Computed values

Formula	Space group	System	Theory	Remark	Result
ordered Sn0.5Ge0.5SSe	P21/m	In replacing Sn, substituted fraction x = 1/4	rVV10	-	energy of substitution 0.26 eV
TiSiO4(010) surface	Cmmm	9.4 Å thin film	DFT-PBEsol	-	γ_surf 1.28 J/m2
InZnSc(10-10) surface	P-62m	19.7 Å thin film	hybrid DFT (HSE06)	doubtful: it includes the strain energy of another functional's geometry	γ_surf 1.15 J/m2
Ti2RhNiSb2	R3m	P substituting for Sb (next to 3 Ni, 1 Rh and 6 Ti), 1 in 8	hybrid DFT (HSE06)	-	near-EF spin polarization 3.73 %; total magnetization of the cell 2.091 Bohr magnetons; largest local spin magnetic moment μ_spin 1.293 Bohr magnetons
ordered SrPd2P0.5As1.5	P-4m2	neutral Pd-on-As antisite (4-fold site), 40-atom supercell, elemental reference states	AM05	doubtful: it includes the strain energy of another functional's geometry	formation energy 1.27 eV
NiSn2F6(10-10) surface	P-3	15.2 Å thin film	DFT (r2SCAN)	-	largest local spin magnetic moment μ_spin 1.752 Bohr magnetons
GaAl5Sb6	R3	Hg substituting for Ga, 1 in 4	DFT (r2SCAN)	doubtful	energy of substitution 1.14 eV
ordered Mg0.375Cd0.375Zn0.25O	Amm2	neutral O vacancy (next to 2 Mg and 4 Zn), 32-atom supercell, elemental reference states	MACE-MPA-0 (machine-learned potential)	-	formation energy 4.85 eV
CuPd8Y3	Cm	neutral Pd vacancy (site 2 of 4), 36-atom supercell, elemental reference states	MS-PBEl	doubtful: it includes the strain energy of another functional's geometry	formation energy 2.10 eV
Li2TiN2	P-3m1	neutral H interstitial, 45-atom cell, from the pure elements	DFT-PBEsol	-	formation energy 2.05 eV
InGa3Te2Se2	R3m	neutral Se vacancy (site 1 of 2), 32-atom cell	HSE06+D3(BJ)	-	calculated largest energy gap near the Fermi level 1.069 eV; calculated ε(lowest unoccupied) − ε(highest occupied) 1.069 eV
AsOF	Cc	P substituting for As, 1 in 12	HSEsol	-	calculated largest energy gap near the Fermi level 5.128 eV; calculated ε(lowest unoccupied) − ε(highest occupied) 5.128 eV